Calculated properties

r²SCAN predicts that Y3Cu2Zn7 (R-3m) has a dNN(Cu–Zn) of 2.53 Å, a shortest Zn–Zn distance of 2.63 Å, a dNN(Y–Cu) of 3.07 Å and a dNN(Y–Zn) of 3.08 Å.

r²SCAN gives PdGeRuO6 (P42nm) a dNN(Ge–O) of 1.89 Å, a dNN(Ru–O) of 1.95 Å and a dNN(Pd–O) of 1.99 Å.